Calculated properties

Formula	Symmetry	Functional	Result
PrBr2	R3m	r2SCAN+rVV10	mean electron effective mass 1.70 electron masses
SrCu3Ge2	C2/m	DFT (r2SCAN)	reflectance (450 nm) 42 %; reflectance (550 nm) 50 %; reflectance (633 nm) 54 %; reflectance (650 nm) 56 %